r²SCAN+rVV10 predicts that the reaction HCl(g) → HCl(surface, split or whole) on initially bare hexagonal La2O3(0001), after adsorbing 1.7 HCl per nm² (1.20 nm² cell) (remark: not checked against measurements) has a mean reaction energy between zero coverage and this coverage of -2.10 eV and a mean ΔE_rxn from 0.8 nm⁻² up to this coverage of -2.21 eV.